{"compound": "amorphous Ta2O5 with 4.7 OH per nm²", "system": "reaction O-H* + HfCp(NMe2)3 → O-Hf(C5H5)(NMe2)2* + HNMe2 (first ligand exchange), 1.27 nm² cell", "method": "rev-vdW-DF2//r²SCAN+rVV10", "remark": "r2SCAN+rVV10 missed its lab check on barriers; no saddle was found; one patch of a glass that a learned potential made; the barrier from the intact adsorbed state is unknown", "overall barrier (largest rise from any state to a later one, desorption included) [eV]": 0.86}
{"compound": "the gas-phase oxidative addition CuI + SiH2Cl2 → Cu(SiH2Cl)ClI", "method": "transition-state theory with Eckart tunneling on PBE0-D3(BJ)//ωB97X-D3(BJ)", "remark": "the same calculation in ωB97M-V missed its lab check on rates; needs a change of spin, so may be far slower; may be far slower at low pressure; a path in another spin may be far faster", "log10 of the rate constant in cm³ molecule⁻¹ s⁻¹ (100 °C, triplet path, high-pressure limit)": -38.5, "log10 of the rate constant in cm³ molecule⁻¹ s⁻¹ (200 °C, triplet path, high-pressure limit)": -33.0, "log10 of the rate constant in cm³ molecule⁻¹ s⁻¹ (300 °C, triplet path, high-pressure limit)": -29.5, "log10 of the rate constant in cm³ molecule⁻¹ s⁻¹ (400 °C, triplet path, high-pressure limit)": -27.0}
{"compound": "substitutional W at the Ru site 4.2 Å below the Ru/Si-terminated (110) surface of CsCl-type RuSi", "method": "rev-vdW-DF2", "remark": "this method missed its lab check on pure metals", "substitution energy (W taken from solid W, Ru returned to solid Ru) [eV]": 1.77}
{"compound": "Bi", "space_group": "R-3m", "system": "cleavage on the (0001) plane, A7 structure, cut between atomic planes 2.53 Å apart", "method": "DFT (r2SCAN)", "remark": "not checked against measurements", "relaxed work of separation (both faces together, in the 1×1 cell) [J/m²]": 0.332, "rigid work of separation (both faces together, unrelaxed) [J/m²]": 0.333, "peak traction (in rigid separation) [GPa]": 1.81, "opening at the peak traction [Å]": 0.69, "rigid work of separation per broken bond [eV]": 0.12}